L10 MnAl / r2SCAN / ρ: 4.90 g/cm³ / energy relative to competing phases: -66 meV per atom / cohesive energy (E_coh): 3.74 eV per atom / electronic DOS g(EF): 0.36 per eV per atom; vs expt.: MnAl (τ (L1_0), P4/mmm): density = 5.2 g/cm³
ZnBeTe₂(102) slab [I4̄2d, #122] / r2SCAN / surface energy σ: 0.37 J/m^2
Pu₂Si₃ [Cmcm, #63] / r2SCAN / bulk modulus B0: 88 GPa
Cu₁₆Hg₇OsSi₈Te₂₄S₈ [Cm, #8] / HSE06 / computed electronic band gap: 0.59 eV
ThOs₂Ge₂(001) slab [I4/mmm, #139] / r2SCAN / vacuum work function: 2.80 eV
LaNi5Ge3 [Cmcm] / r2SCAN / bulk modulus B0: 146 GPa
Ag₁₆Cd₇ZrSi₈O₃₂ [P1, #1] / r2SCAN / ρ: 6.31 g/cm³ / energy relative to competing phases: 106 meV per atom / cohesive energy (E_coh): 4.49 eV per atom / electronic DOS g(EF): 0.04 per eV per atom
Hf₄NiGe₄(112) slab [C2/m, #12], treated as non-magnetic / r2SCAN / surface energy σ: 1.51 J/m^2
Ti₅TaCo₄ [P4/mmm, #123] / r2SCAN (remark: the magnetic order is undecided) / magnetic moment: 0.33 μB per atom
CrB-type SrSi / r²SCAN+rVV10 / shear modulus: 34 GPa / elastic modulus: 83 GPa
Hf₂InN(101̄0) slab [P6₃/mmc, #194] / r2SCAN / surface energy σ: 1.54 J/m^2
Ti₂VC₃(010) slab [Immm, #71] / r2SCAN / surface energy σ: 1.53 J/m^2
ErCu4Ag [F-43m] / r²SCAN+rVV10 / shear modulus: 49 GPa / elastic modulus: 130 GPa
Zr₃Ta₃N [Fd3̄m, #227] / r2SCAN / volume per atom: 18.0 Å³ per atom
CaPdSb [Pnma, #62] / r2SCAN / bulk modulus B0: 77 GPa
SmTiO3Cl [C2/m] / r²SCAN+rVV10 / ΔEf: -3.44 eV per atom
FeIr₄ [I4/m, #87] / r²SCAN+rVV10 / ρ: 19.94 g/cm³ / energy relative to competing phases: 4 meV per atom / cohesive energy (E_coh): 7.13 eV per atom / electronic DOS g(EF): 0.73 per eV per atom
K₂SeO₃(0001) slab [P3̄, #147] / r²SCAN+rVV10 / surface energy σ: 0.35 J/m^2
Ag2Ga2Se3S [C2] / the study of doping limits (r²SCAN+rVV10, against HSE06's band edges) / n-type Fermi-level pinning position below the conduction band edge: 0.482 eV / p-type Fermi-level pinning energy above the valence-band maximum: -0.11 eV
NaLaPdO₃ [C2/m, #12], neutral vacancy on the O sublattice / r2SCAN / vacancy-induced change in total magnetic moment: 0.00 Bohr magnetons
Zn₂Ga₂O₅ [R3m, #160] / r2SCAN / ΔEf: -1.83 eV per atom
Y₃SiS₂(001) slab [Immm, #71] / r²SCAN+rVV10 / surface energy σ: 1.23 J/m^2
α-Al₂O₃ / r²SCAN+rVV10 / ΔEf: -3.37 eV per atom; vs expt.: formation enthalpy = -1675.7 kJ/mol (α)
Lu2CdO4 [Fd-3m] / r2SCAN / bulk modulus B0: 138 GPa